Calculated properties

[r2SCAN meta-GGA] frohbergite (iron ditelluride), at p = 1.5 GPa: polycrystalline shear modulus in the Voigt-Reuss-Hill approximation = 83.31 GPa, VRH Young's modulus = 197.7 GPa, VRH Poisson's ratio = 0.187, vL (polycrystal) = 5.115 km s⁻¹, polycrystalline shear wave velocity = 3.175 km s⁻¹
[rev-vdW-DF2] CdSe3TeZn3 (Cm, monoclinic) (remark: doubtful: the gap is so narrow that the bands may be inverted): hole conductivity effective mass (directional harmonic mean) = 0.146 m_0
[DFT (PBEsol)] Mg3Pd2Sr (P6/mmm, hexagonal) (remark: without LO-TO splitting): highest phonon wavenumber at q = 0 (without LO–TO splitting) = 361 1/cm
[HISS] AlB2-type CaSi2 (P6/mmm), at 5 GPa: DOS near EF (about ±0.2 eV) = 0.402 states/eV per atom, mean Fermi velocity ⟨vF⟩ = 7.302 10⁵ m/s
[r2SCAN meta-GGA] AgS2Y (P2_12_12_1, orthorhombic): atomic volume = 22 A^3/atom
[r2SCAN meta-GGA] CoTa2 (I4/mcm, tetragonal), (110) biaxial strain, ε = -1% (remark: without LO-TO splitting): highest phonon wavenumber at q = 0 (without LO–TO splitting) = 339 1/cm
[HSE06@PBE] KNa2Sb (Fm-3m, cubic), (001) biaxial strain, ε = -1.6%: calculated VBM–CBM gap = 1.5 eV; vs lab value: KNa2Sb (cubic, Fm-3m): band gap = 1.0 eV (p-type photocathode)
[SG4] Ti3As4 (I-43d): atomic volume = 16 A^3/atom
[revTPSS] LaSr (P4/nmm, tetragonal): atomic volume = 44 A^3/atom
[r2SCAN meta-GGA] ZrIn2Zn (I4/mmm): atomic volume = 21 A^3/atom
[r²SCAN+D3(BJ)-ATM] brookite (titanium dioxide), +0.8% axial strain in the [001] direction: total (electronic + ionic) dielectric constant = 60; vs lab value: unstrained TiO2 (brookite, Pbca): static permittivity = 80 (natural mineral sample)
[rev-vdW-DF2] SnPtS2Se2 (P-3m1), +1% biaxial strain in the (0001) plane (remark: doubtful: it relaxed to a cell whose proportions differ from the given one's by over 8%): atomic volume = 22 A^3/atom